## Mn₃Ta₂O₈ (I4₁/a)
r2SCAN+U results
electron density of states mass: 13 m_e
effective density of conduction states at 300 K: 1.1e+21 per cm³
distance to the next conduction band of its spin: 0.10 eV
hole density of states mass: 19 m_e
effective density of valence states at 300 K: 2.1e+21 per cm³
distance to the next valence band of its spin: 0.16 eV